Simulation summary

Crystal; Symmetry; System; Functional; Result
SrTcO3; Imma; -; OFR2; density of states within about 0.4 eV of the Fermi level 0.659 states/eV per atom
Mo3Ti2 (11-20); R-3m, No. 166; 6.6 Å thin film; PET-OMat-S (machine-learned potential); surface energy 2.26 J/m2